| Formula | System | Theory | Remark | Pseudocubic lattice parameter, shortest axis [angstrom] | Intermediate edge length of the pseudocubic cell [angstrom] | Longest pseudocubic axis [angstrom] |
|---|---|---|---|---|---|---|
| tetragonal (P42/nmc) HfO2 with Y on 12.5% of the cation sites and compensating vacancies on 3.12% of the O sites, with the dopants filling adjacent cation planes in turn, normal to the polar phase's a axis | Hf28Y4O62 supercell, zero stress | GGA-PBEsol | the tetragonal cell is distorted, and is tetragonal only on average | 5.079 | 5.109 | 5.146 |